First-principles data

## Sb4Te5Se (Pm, No. 6)
PBE+D3(BJ) results
theoretical ε(lowest unoccupied) − ε(highest occupied): 0.142 eV

## CdHgSSe (P3m1, No. 156)
DFT (PBE) results
theoretical ε(lowest unoccupied) − ε(highest occupied): 0.000 eV

## In2AlAs3 (P3m1, No. 156), neutral As antisite on the In site (site 2 of 2), simulation box of 24 atoms
DFT (r2SCAN) results
theoretical ε(lowest unoccupied) − ε(highest occupied): 0.144 eV

## Ge5SiN8 (Pm), Ga substituting for Ge (site 1 of 5), 1 in 10
B3LYP results
theoretical ε(lowest unoccupied) − ε(highest occupied): 0.000 eV